{"formula": "D023 TiAl3", "sg": "I4/mmm", "case": "(100) surface, 5.8 Å film", "xc": "MEAM (force field)", "surface energy [J/m2]": 1.5}
{"formula": "ZrNiGe2", "sg": "Pmn2_1, orthorhombic", "case": "(100) surface, t_film = 7.9 Å", "xc": "rSCAN", "work function [eV]": 4.2}
{"formula": "rock-salt LiF", "case": "neutral F-site vacancy, 32-atom host supercell", "xc": "DFT-r2SCAN", "net spin moment of the cell [μB]": 1, "largest spin moment on one atom [μB]": 0.017}
{"formula": "GeSi3", "sg": "R-3", "case": "In substituting for Ge, 1 in 8", "xc": "TPSS", "remark": "doubtful: it includes the strain energy of another functional's geometry", "substitution energy [eV]": 0.6}
{"formula": "HfTi3", "sg": "P6_3/mmc, hexagonal", "case": "(0001) surface, t_film = 7.0 Å", "xc": "DFT-r2SCAN", "density of states within about 0.2 eV of the Fermi level [states/eV per atom]": 1.850}
{"formula": "Al2PCl", "sg": "Pmn2_1, orthorhombic", "case": "2D slab, layer number N = 1", "xc": "SevenNet-0+D3(BJ) (machine-learned potential)", "cleavage energy [J/m2]": 0.1}
{"formula": "In6Al2As5PSb2", "sg": "Imm2, orthorhombic", "xc": "DFT (LDA)", "energy of mixing from In3AlP3Sb and In3AlAs3Sb in the Amm2 structure [meV/atom]": 1.468}
{"formula": "VGe2Sb", "sg": "R3m, rhombohedral", "xc": "PET-OMAD-S (machine-learned potential)", "bulk modulus [GPa]": 78}
{"formula": "TaNb3", "sg": "Fm-3m", "case": "(110) surface, 6.9 Å film", "xc": "MACE-MPA-0 (machine-learned potential)", "surface energy [J/m2]": 2.1}
{"formula": "CuRh2N2Cl2", "sg": "R3m, rhombohedral", "xc": "DFT-PBEsol", "density of states within about 0.4 eV of the Fermi level [states/eV per atom]": 0.431}
{"formula": "Co2ICl3", "case": "2D slab", "xc": "DFT-PBE", "calculated band gap [eV]": 0.0}
{"formula": "SnGeSi4N8", "sg": "Pm, monoclinic", "case": "neutral N-site vacancy (site 3 of 8), 28-atom host supercell", "xc": "PBE+D3", "remark": "doubtful", "calculated widest gap near the Fermi level [eV]": 0.595}
{"formula": "Cs2NF", "sg": "Imm2", "xc": "DFT-PBEsol", "volume [Å³/atom]": 25}
{"formula": "RuCuAl4", "sg": "R-3m", "case": "Zn substituting for Cu, 25% Zn", "xc": "revPBE", "density of states within about 0.4 eV of the Fermi level [states/eV per atom]": 0.402}
{"formula": "CuBr2", "sg": "C2/m, monoclinic", "case": "2D slab, layer number N = 1", "xc": "PBEsol+D3(BJ)", "work function [eV]": 5.8}
{"formula": "Sc3In2N5", "sg": "C2/m, monoclinic", "case": "Cd on the In site, with 12.5% cadmium", "xc": "DFT-PBE", "lattice constant a [Å]": 10.27, "lattice constant b [Å]": 4.589, "lattice constant c [Å]": 7.275, "mean distance from the doped site to its 6 nearest neighbours [Å]": 2.394, "change in volume per atom [%]": 0.240}